Simulation summary

## the reaction Rh(C2H4)2(Cp)* → Rh(cyclo[CCHCHCHCH])(C2H4)2* + H* on Rh(211) precovered with 15.7 H per nm², 1.78 nm² cell
harmonic transition-state theory on optB88-vdW//rev-vdW-DF2 results
remark: the same calculation in rev-vdW-DF2 missed its lab check on clean surfaces' barriers; any barrier to entering the layer is left out; may be too fast, as any rise to the separated fragments isn't counted
log10 of the reaction probability per collision from the gas (300 °C, if the layer doesn't block it): -1.0

## reaction Ru(C2H5)Cp(CO)2* → Ru(CH3CH)Cp(CO)2* + H* on Ru(0001) precovered with 3.1 C2H5 per nm², slab cell with a surface area of 1.59 nm²
harmonic transition-state theory on RPBE//rev-vdW-DF2 results
remark: the barrier may be too high, as the path starts above the reactants' lowest state; may be too fast, as any rise to the separated fragments isn't counted
log10 of the reaction probability per collision from the gas (300 °C, if the layer doesn't block it): -14.5

## dissociation of adsorbed (CH$_3$)$_3$CNH$_2$ into adsorbed CH$_3$C(CH$_2$)(CH$_3$)NH$_2$ and H on PF$_3$-precovered Mo(110) (3.6 PF$_3$ per nm²), slab cell with a surface area of 1.12 nm²
harmonic transition-state theory on optB88-vdW//rev-vdW-DF2 results
remark: the same calculation in rev-vdW-DF2 missed its lab check on clean surfaces' barriers; any barrier to entering the layer is left out; may be too fast, as any rise to the separated fragments isn't counted
log10 of the reaction probability per collision from the gas (300 °C, if the layer doesn't block it): 0.0

## Zn(C$_2$H$_5$)$_2$(ads) → Zn(C$_2$H$_5$)(ads) + C$_2$H$_5$(ads) on Zn-covered Ir(111), initial Zn coverage 15.5 atoms nm⁻², slab cell with a surface area of 1.03 nm²
harmonic transition-state theory on RPBE//rev-vdW-DF2 results
remark: may be too fast, as any rise to the separated fragments isn't counted
log10 of the reaction probability per collision from the gas (300 °C): -11.7